Simulation summary

| Crystal | Method | Work of separation W_sep [J m⁻²] | Shortest nearest-neighbor distance across the interface [Å] | Interface dipole Δ [eV] |
|---|---|---|---|---|
| CrI3(0001)/BaSiF6(11-20) | r²SCAN+rVV10 | 0.20 | 3.07 | -0.13 |